DFT results

[r²SCAN] InGaZnO4 (amorphous, low density, 5.53 g/cm³), Ga atom (bonded to 4 O; 3.95 Å from the defect) at an O vacancy holding one H (charge +1; as H on metal; the missing O was bonded to 1 Ga and 3 Zn; nearest metals Ga at 1.9 Å, Zn at 2.1 Å, Zn at 2.7 Å, Zn at 3.3 Å and Zn at 3.4 Å) (remark: such values missed their lab check; a learned potential made the glass): ⁷¹Ga quadrupole coupling constant (C_Q) = 23.7 MHz, electric field gradient asymmetry parameter = 0.15
[ωB97M-V//ωB97X-D3(BJ)] gas-phase dissociation AcOnBu⁺ (rearranged) → CH3C(O)OCH2 + nPr⁺ (rearranged), parent molecule: butyl acetate (remark: not checked against measurements; a structure keeps a stray imaginary mode): D(0 K) = 1.94 eV
[r2SCAN+rVV10] surface-fluorinated monoclinic ZrO2(-111) (F coverage: 18.0 atoms/nm²), reaction Zr* + 4 F* + 3 SiBr4(g) → Zr vacancy + ZrFBr3(g) + 3 SiFBr3(g) at a top Zr atom (originally bonded to already come out onto the surface, 6.4 Å from its site, and has 6 F), 1.33 nm² supercell with the surface rebuilt (remark: this method missed its lab check on which materials etch; the surface has many rebuilt forms, and lower ones may exist; the surface is metastable, as it has a lower form): ΔE_overall per atom removed = 1.41 eV
[HISS] interstitial H near the interface of amorphous Al2O3 on amorphous InGa3Zn2O8, 0.1 Å into the amorphous InGa3Zn2O8 from interface 2, bonded to 1 O at charge +1, bonded to 1 Ga + 1 In at charge -1, Fermi level at the VBM of amorphous InGa3Zn2O8, against H2 molecules (remark: one site in one model; not checked against measurements): ΔHf (q = -1) = 4.53 eV
[r2SCAN+rVV10] Si(111), with one H on each top Si atom, etch step (*Si)SiH(OH)2 → *SiH + Si(OH)2(g) (Si(OH)2 leaving), 1.15 nm² cell: r(Si-H) at the TS, bond formed = 1.70 angstrom, interatomic Si-H distance in the activated complex (bond cleaved by the reaction) = 1.79 angstrom, Si-Si interatomic distance at the saddle point, a bond the reaction breaks = 2.34 angstrom, lower bound on the imaginary frequency of the first-order saddle point = 266 cm-1
[PBEsol + Boltzmann transport with a constant mean free path] silver bismuthate in No. 148, relaxed using the r2SCAN functional (remark: the same calculation in r2SCAN missed its lab check): ordinary low-field Hall coefficient RH for B ∥ a at 295 K (negative for electrons) = 3.90 ×10⁻¹⁰ m³/C, 295 K low-field ordinary Hall coefficient (B along c, electrons negative, holes positive) = -60.2 ×10⁻¹⁰ m³/C, direction-averaged ordinary low-field Hall coefficient RH at 295 K (negative for electrons) = -17.5 ×10⁻¹⁰ m³/C
[PBEsol] one adsorbed Cu atom at a B-type step (triangular microfacet) of Cu(111) with an alternating Cu–Bi step edge (remark: the same calculation in r2SCAN+rVV10 missed its lab check on barriers; the adatom is metastable, as it's lower once it enters or rearranges the surface; it may sink or react before it hops; the added element's arrangement is assumed): migration barrier on the upper terrace, by hopping = 0.066 eV, step-descent barrier by hopping, from the upper step edge = 1.205 eV, Ehrlich–Schwoebel barrier for hopping (step-descent saddle energy minus terrace saddle energy) = 1.139 eV, step-edge exchange barrier for downward transport, referenced to the adatom at the upper edge = 0.213 eV, Ehrlich–Schwoebel barrier for exchange (step-descent saddle energy minus terrace saddle energy) = 0.147 eV
[HSE06-D3(BJ) on r2SCAN+rVV10 geometries] antiparallel bilayer of CdI2-type CaCl2 on InSe in AbbA AcB stacking, site letters run upward, cations lowercase and anions uppercase, layers constrained to equal in-plane lattice constants (remark: not checked against measurements; sensitive to the layer spacing, which this method didn't relax): E_rel (reference stacking: AbbA BaC) = 105.15 meV per unit cell
[PBE0-D3(BJ) on r2SCAN+rVV10 geometries] amorphous Hf2Si2O5N2 network, reaction Hf-N + NH3 → Hf-NH2 + H-N of one molecule with one Hf-N bond, a single typical 2.38 Å bond between the attacked Hf (bound to 4 O, 2 N) and the leaving N (bound to 2 Si, 2 Hf, angles to the bond 94°, 96°, 141°) (remark: the same calculation in r2SCAN+rVV10 missed its lab check on reaction energies; a learned potential made the glass; other bonds change too; the search is unsure in glasses with a metal): reaction energy ΔE referenced to the isolated molecule and the bare glass, negative if favorable = 0.56 eV
[r2SCAN+rVV10] free-standing (101)-oriented anatase TiO2 film (I41/amd, 4 cation layers thick), 2 by 1 cell, top and bottom faces each with 2 × (O removed, NH put in its place) per 39 Å² cell (remark: not checked against measurements): specific surface energy (mean of both faces, relative to the crystal and free NH3 and H2O at 0 K) = 1.60 J/m2, energy per O-to-NH exchange on the clean film by reaction with NH3 and loss of H2O (products minus reactants) = 0.915 eV
[r²SCAN] antipolar orthorhombic Pbca HfO2 with a dysprosium cation fraction of 18.8% and a compensating oxygen-vacancy concentration of 4.69% of O sites, stress-free, Hf26Dy6O61 SQS supercell, one configuration (remark: not checked against measurements; a more distorted form of the stress-free antipolar phase is lower): smallest pseudocubic lattice constant = 5.090 angstrom, second-longest pseudocubic lattice parameter = 5.139 angstrom, max(apc, bpc, cpc) = 5.259 angstrom
[harmonic transition-state theory on r2SCAN+rVV10//rev-vdW-DF2] the reaction SiHCl3* → SiCl3* + H* on Si-terminated C54-TiSi2(111) precovered with 8.8 Si per nm², 1.36 nm² cell (remark: the same calculation in rev-vdW-DF2 missed its lab check on clean surfaces' barriers): decadic logarithm of the forward rate coefficient in s⁻¹ at 200 °C = 3.0, decadic logarithm of the forward rate coefficient in s⁻¹ at 300 °C = 4.6, decadic logarithm of the forward rate coefficient in s⁻¹ at 400 °C = 5.7, log10 of the site-normalized backward rate constant in s⁻¹ at unit coverages, 300 °C = -1.5, log10 of the probability of reaction per surface impingement from the gas at 300 °C = -8.5
[r2SCAN + a Boltzmann size-effect model] ruthenium, (10-10)-oriented single crystal, current in the (10-10) plane at 90° to [-12-10], completely diffuse boundary scattering at the surfaces: thin-film resistivity at 295 K and 5 nm thickness = 8.05 uOhm cm, thin-film resistivity at 295 K and 10 nm thickness = 6.87 uOhm cm, thin-film resistivity at 295 K and 20 nm thickness = 6.20 uOhm cm
[r²SCAN] bixbyite indium oxide in No. 206, hydrogen–oxygen complex (H_i–O_i), charge state -1, C3 symmetry: H...O separation between the hydrogen of the defect and the closest acceptor it points towards = 2.345 angstrom, length of the defect's O-H bond = 0.966 angstrom, net spin magnetic moment = 0 μB
[r2SCAN + Landauer transport] fcc copper(111) / fcc rhodium(111), layers listed bottom to top, 16:13 commensurate supercell, up to 2.2% strain, close-packed directions misaligned by 14° between successive crystals (remark: this method missed its lab check; an idealized interface; it has moments that may be an artifact): area-normalized resistance = 0.461 fΩ m², R̄ (incident from bottom Cu) = 21.5 %, electron reflection coefficient R (mean), top Rh side incidence = 59.5 %, conductance per area from the Landauer formula = 0.8781 ×10¹⁵ S/m²
[ωB97M-V//ωB97X-D3(BJ)] SOBr⁻(g) → SO(g) + Br⁻(g) (remark: not checked against measurements; a ground state's spin is unsure): D(0 K) = 0.53 eV